Simulation summary

Pca2_1 HfO2 (010) slab in vacuum (8 cation layers), polar along c, both faces bare by r²SCAN+rVV10 (remark: not checked against measurements) -> in-plane surface stress τ in the direction of the 5.04 Å cell vector (positive in tension) -2.20 N/m, surface stress τ transverse to the 5.04 Å unit-cell edge (τ > 0 tensile) 1.18 N/m, absolute value of the shear surface stress τ_xy with x parallel to the 5.04 Å lattice vector 0.01 N/m
amorphous SiO2 with 4.1×10¹⁴ OH/cm², reaction O-H* + HfCp(NMe2)3 → O-Hf(C5H5)(NMe2)2* + HNMe2 (HfCp(NMe2)3 = (cyclopentadienyl)tris(dimethylamido)hafnium) at a full inhibitor layer of methanesulfonic acid (bound by MeSO3H + OH* → CH3SO3* + H2O; 3.4 per nm²), less one molecule per cell,, A = 1.45 nm² per cell by r²SCAN+rVV10 (remark: an unconfirmed saddle; one patch of a glass that a learned potential made; the slab has a lower form) -> Bader atomic charge of the O atom taking part in the reaction, at the transition state -1.59 e, Bader atomic charge of the H atom taking part in the reaction, at the transition state 0.40 e, Bader atomic charge of the Hf atom taking part in the reaction, at the transition state 2.43 e, Bader atomic charge of the N atom taking part in the reaction, at the transition state -1.13 e
isolated system of one neutral rhodium atom and one neutral bismuth atom, zero of energy at infinitely separated atoms, lowest electronic state obtained by scalar-relativistic PBE0 (remark: not checked against measurements; lacks spin-orbit coupling, which matters here) -> two-body interaction energy at 2 Å separation 1.016 eV, two-body interaction energy at 2.2 Å separation -1.002 eV, two-body interaction energy at 2.4 Å separation -1.745 eV
Ir in place of one Ni atom 0.5 Å below the Ni/Si-terminated NiSi(111) surface, axes b < a < c by r²SCAN+rVV10 on rescaled rev-vdW-DF2 geometries (remark: the same calculation in rev-vdW-DF2 missed its lab check on pure metals) -> substitution energy of Ir for Ni relative to solid Ir and ferromagnetic bulk Ni -0.30 eV, E_seg (vs. equivalent site 4.0 Å deep, negative when this site is preferred) 0.13 eV
the reaction MoF6* + H* → MoF5* + HF* on Si-terminated Mo3Si(110) by optB88-vdW//rev-vdW-DF2 (remark: the same calculation in rev-vdW-DF2 missed its lab check) -> E_TS − E_IS, with the reactants adsorbed separately as the initial state 1.58 eV
gallium zinc oxide (amorphous, 1 Ga per 1 Zn), Ga atom (with a share of the trapped electrons; neighbours O at 1.88, 1.88 and 1.92 Å; nearest metal Ga at 2.48 Å; 4.72 Å from the defect) at an O vacancy holding one H (charge -1; as H on metal; the missing O was bonded to 2 Ga and 1 Zn; nearest metals Ga at 1.9 Å, Zn at 1.9 Å, Ga at 2.4 Å, Zn at 3.2 Å and Ga at 3.3 Å) by LAK on r²SCAN geometries (remark: such values missed their lab check; a learned potential made the glass; metals trap two of the electrons, and in HSE06 such forms are almost never as stable as charge +1) -> C_Q (e²qQ/h) of ⁷¹Ga -24.2 MHz, asymmetry η_Q of the quadrupole coupling tensor 0.46
clean RuAl(110), surface Ru atom (bonded to H, 6 Al and 4 Ru, and to B of the adsorbate; 0.1 Å above the adsorbate-free surface's top heavy atom; one of 2 alike) beside intact adsorbed BH3, adsorbate coverage of 1.00 per nm² by RPBE ΔSCF on r²SCAN+rVV10 geometries (remark: its lab check passed, but had no case like this; partly dissociated, with a bond stretched by over 18%) -> Ru 3d5/2 core-level shift with respect to the substrate line 0.36 eV
zinc-blende GaAs (space group F-43m), interstitial Ni, neutral, 1e20 defects/cm³ by r²SCAN + T-matrix and Boltzmann transport (remark: this method missed its lab check) -> mean phonon-defect scattering rate at 0.5 THz (force-constant perturbation only) 0.014 ns⁻¹, mean phonon-defect scattering rate at 1 THz (force-constant perturbation only) 0.31 ns⁻¹, mean phonon-defect scattering rate at 1.5 THz (force-constant perturbation only) 3.9 ns⁻¹, mean phonon-defect scattering rate at 2 THz (force-constant perturbation only) 41 ns⁻¹, mean phonon-defect scattering rate at 3 THz (force-constant perturbation only) 47 ns⁻¹, mean phonon-defect scattering rate at 4 THz (force-constant perturbation only) 57 ns⁻¹
the aqueous reaction H2O + Si(OH)3(OB(OH)2) → B(OH)3 + Si(OH)4, undissociated molecules at 1 mol/L in pure water, no explicit solvent by LC-ωPBE-D3(BJ)/SMD//B3LYP-D4 (remark: checked against only a few measurements) -> reaction free energy at 25 °C -10.7 kJ/mol
S migration in bulk fcc Rh by RPBE (remark: the same calculation in r2SCAN missed its lab check) -> relative energy of substitutional S, referenced to the most stable S state there 0.00 eV, relative energy of the substitutional S–vacancy pair on Rh sites, referenced to the most stable S state there 1.11 eV, excess energy of interstitial or interstitialcy S over the most favorable S state there 0.73 eV
α-Ga2O3 (space group R-3c), Mn on Ga's site, in the growth that favours it most, with chemical potentials relative to the elements of -2.46 eV for Mn and -2.29 eV for Ga by r²SCAN with HSE06 band edges (remark: not checked against measurements) -> E_f(q = +3, E_F = E_VBM) -3.17 eV, E_f(q = +1, E_F = E_VBM) -2.64 eV, E_f(q = 0, E_F = E_VBM) 0.40 eV, E_f(q = -1, E_F = E_VBM) 4.14 eV, defect formation energy at mid-gap -0.32 eV
hydroxylated α-Al2O3(0001) (15.3 bridging OH/nm²), B atom (in B2H5; bonded to 3 H and B, and to O of the surface) of the adsorbed product of the step O-H* + B2H6 → O-B2H5* + H2, adsorbate coverage of 0.73 per nm² by PBEsol ΔSCF on r²SCAN+rVV10 geometries (remark: not checked against measurements; the product may have lower forms) -> B 1s BE shift (reference: B attached to B and 4 H in B2H6 vapor) -1.11 eV
amorphous In-Ga-Zn-O (In:Ga:Zn = 1:2:1), O atom (bonded to 1 In and 2 Ga; 2.83 Å from the defect) at interstitial H (charge -1; as a hydroxyl; nearest metals Ga at 2.4 Å, In at 2.5 Å, Ga at 2.8 Å, Ga at 2.9 Å and In at 3.0 Å) by r²SCAN (remark: such values missed their lab check; a learned potential made the glass; it may ionize in a larger cell; metals trap two of the electrons, and in HSE06 such forms are almost never as stable as charge +1; includes a lasting rearrangement of the glass) -> ¹⁷O QCC (C_Q) 5.13 MHz, asymmetry η_Q of the quadrupole coupling tensor 0.15
I atom transfer from adsorbed SiHI3 to the Si-terminated CoSi2(111) surface, leaving SiHI2* by harmonic transition-state theory on r²SCAN+rVV10//rev-vdW-DF2 (remark: the same calculation in rev-vdW-DF2 missed its lab check on barriers) -> log10 of the forward rate constant in s⁻¹ at 200 °C 9.3, log10 of the forward rate constant in s⁻¹ at 300 °C 9.9, log10 of the forward rate constant in s⁻¹ at 400 °C 10.4, log10 of the reverse reaction rate per site in s⁻¹ at unit coverages and 300 °C -4.5, log10 of the reaction probability per incident gas molecule at 300 °C -2.1
CCHCCHCHO(ads) → CCHCCHCO(ads) + H(ads) on the Ru(0001) surface by rev-vdW-DF2 (remark: not checked against measurements) -> reaction energy with each species adsorbed separately -0.36 eV
gaseous Ir(MeCp)2⁻, singlet, anion of: bis(methylcyclopentadienyl)iridium by ωB97X-D3(BJ) -> shortest central atom–ligand distance d(Ir–C) 1.996 Å, longest centre–ligand distance r_max(Ir–C) 2.989 Å, MeCp-Ir-MeCp angle 165 degrees
melt-quenched amorphous InGaZnO4 (quench rate 3 K/ps), O atom (bonded to 3 In and 1 Ga; 3.40 Å from the defect) at an O vacancy holding one H (charge -1; as H on metal; the missing O was bonded to 3 In; nearest metals In at 1.9 Å, In at 1.9 Å, In at 2.0 Å, Zn at 2.9 Å and Ga at 3.5 Å) by HSE06 on r²SCAN geometries (remark: such values missed their lab check; a learned potential made the glass; metals trap two of the electrons, and in HSE06 such forms are almost never as stable as charge +1; includes a lasting rearrangement of the glass) -> ¹⁷O QCC (C_Q) -2.59 MHz
amorphous In-Ga-Zn-O (In:Ga:Zn = 3:1:2), In atom (bonded to 5 O at 2.00 to 2.33 Å), pristine, quenched model 7 by r²SCAN (remark: such values missed their lab check, which had only other elements; a learned potential made the glass) -> quadrupole coupling constant C_Q of ¹¹⁵In -310 MHz, asymmetry η_Q of the quadrupole coupling tensor 0.45
amorphous indium gallium oxide (In:Ga = 3:1 in atomic ratio) with interstitial hydrogen, structure 7, 180 atoms per cell by HISS (remark: a learned potential made the glass; the activation energy is too high, to judge by measurements; the highest saddle's energy is only estimated) -> effective long-range hopping barrier with the deepest site as energy zero, charge +1 1.28 eV
HfCl2(NC4H8)⁺ formation from gas-phase HfCl3(NC4H8) (e⁻ + HfCl3(NC4H8) → HfCl2(NC4H8)⁺ + Cl + 2e⁻), ligand: pyrrolidino by B2GP-PLYP-D3(BJ)//ωB97X-D3(BJ) (remark: not checked against measurements) -> thermodynamic energy threshold E_thr at 0 K 11.98 eV
electron-impact fragmentation of BrF3 gas into the cation BrF2⁺ and the atomic anion F⁻ by CCSD(T)//ωB97X-D3(BJ) (remark: not checked against measurements) -> thermodynamic energy threshold E_thr at 0 K 9.47 eV
silicon (Si) (space group Fd-3m), pure shear stress on the (111) plane in the [-1-12] direction by r²SCAN (remark: on a k-mesh that may miss the band edges) -> computed bandgap under a shear strain of 0% 0.80 eV, computed bandgap under a shear strain of 1.4% 0.71 eV, computed bandgap under a shear strain of 3.5% 0.56 eV, computed bandgap under a shear strain of 7% 0.31 eV, computed bandgap under a shear strain of 10.5% 0.00 eV, computed bandgap under a shear strain of 14% 0.00 eV
(0001)-oriented wurtzite AlN between short-circuited oxygen-terminated RuO2(100) electrodes, 8 cation layers, rutile RuO2 strained to match the film, single-domain state by TASK on r²SCAN+rVV10 geometries (remark: the same calculation in HSE06 missed its lab check; an electrode reconstructed; an interface reacted) -> electron Schottky barrier height with polarization pointing away from the interface 4.72 eV, electron Schottky barrier height with polarization pointing toward the interface 3.07 eV, Schottky barrier for holes Φ_Bp (P away from the contact) 1.25 eV, Schottky barrier for holes Φ_Bp (P toward the contact) 2.90 eV
loss of H⁻ from SnHCl on gas-phase electron attachment to leave neutral SnCl by B2GP-PLYP-D3(BJ)//ωB97X-D3(BJ) (remark: not checked against measurements) -> thermodynamic energy threshold E_thr at 0 K 1.91 eV